[BLYP] CaAgS2 (P4/mmm) (remark: doubtful: it includes the strain energy of another functional's geometry): formation energy = -1.05 eV/atom
[r²SCAN] Ca3HfTiO7 (I4mm), at 8 GPa: lattice constant a = 3.913 Å, lattice constant c = 19.44 Å, density = 5.116 g/cm³, mean distance to the nearest neighbour = 2.044 Å, shortest distance from Ca to its first shell of neighbours = 2.172 Å, longest distance from Ca to its first shell of neighbours = 2.828 Å
[SevenNet-0 (machine-learned potential)] UCo2Ni2In (P-4m2): shear modulus (Hill average) = 29.73 GPa, Young's modulus (Hill average) = 83.89 GPa, highest zone-centre vibration of the computed cell = 299.5 cm⁻¹, energy relative to the Imm2 order = -6.849 meV/atom, Poisson's ratio (Hill average) = 0.411, longitudinal speed of sound in a polycrystal = 4.129 km/s
[HSE06] Ba3MoO6 (C2/m), +6.75% shear strain between [100] and [010]: calculated smallest direct gap = 3.696 eV, hole mass (harmonic mean over directions) = 1.757 m_e, energy relative to the unstrained cell = 2.728 meV/atom, shear stress = 0.981 GPa
[r²SCAN] KAgZnO2 (C2/m): mean distance from the Ag site to its 4 nearest neighbours = 2.423 Å
[PBEsol] MgPbSn2Te4 (Imma), Imma-type order, 46% pairs of dissimilar atoms: formation energy = -0.42 eV/atom
[r²SCAN] Zr6N (P-31m), uniaxial strain ε = -0.5% along [11-20]: calculated band gap = 0.00 eV
[GFN1-xTB (tight binding)] spinel ZnTi2O4, +2% (111) biaxial strain: volume = 10.3 Å³/atom